Ga1 In1 O7 Zn4 (P63/mmc); BEEF-vdW; calculated direct band gap 1.056 eV